We ran DFT-r2SCAN on the neutral V_{Ga} defect (site 3 of 5) in ordered GaAs0.4Sb0.6 (space group Cm, No. 8) (30-atom cell) and found that its mean radial shift ⟨Δr⟩ of the defect's first neighbours (negative if inward) is -0.203 angstrom and its max. displacement of host atoms is 0.369 angstrom. We ran DFT-r2SCAN on a neutral In vacancy (site 3 of 4) in ScIn4AlN6 (space group C2) (36-atom cell) and found that its mean radial shift ⟨Δr⟩ of the defect's first neighbours (negative if inward) is 0.244 angstrom and its max. displacement of host atoms is 0.303 angstrom. When the neutral V_{Ga} defect (site 1 of 6) in ordered In0.25Ga0.75N (space group P3m1, No. 156) (48-atom cell) is calculated with DFT-r2SCAN, the mean radial shift ⟨Δr⟩ of the defect's first neighbours (negative if inward) is 0.297 angstrom and the max. displacement of host atoms is 0.325 angstrom. When the neutral V_{Ir} defect (8-fold site) in Al2InIr3 (space group P4/mmm, No. 123) (24-atom cell) is calculated with DFT-r2SCAN, the mean radial shift ⟨Δr⟩ of the defect's first neighbours (negative if inward) is -0.029 angstrom and the max. displacement of host atoms is 0.029 angstrom. When the neutral Se_{S} defect in NbS2Se6W3 (space group Imm2, No. 44) (24-atom cell) is calculated with r2SCAN+D3(BJ), the mean radial shift ⟨Δr⟩ of the defect's first neighbours (negative if inward) is 0.043 angstrom and the max. displacement of host atoms is 0.050 angstrom. We ran DFT-PBEsol on the neutral V_{F} defect (site 1 of 2) in CrF6Li2 (space group P4_2/mnm, No. 136) (36-atom cell) and found that its mean radial shift ⟨Δr⟩ of the defect's first neighbours (negative if inward) is 0.247 angstrom and its max. displacement of host atoms is 0.358 angstrom. When the neutral V_{Hf} defect in Hf2PtS6 (space group P-3m1, No. 164) (36-atom cell) is calculated with r2SCAN+D3(BJ), the mean radial shift ⟨Δr⟩ of the defect's first neighbours (negative if inward) is -0.015 angstrom and the max. displacement of host atoms is 0.163 angstrom. We ran DFT-r2SCAN on the neutral V_{Ti} defect in Nb2O6SrTi2 (space group P4/mmm, No. 123) (44-atom cell) and found that its mean radial shift ⟨Δr⟩ of the defect's first neighbours (negative if inward) is 0.102 angstrom and its max. displacement of host atoms is 0.184 angstrom.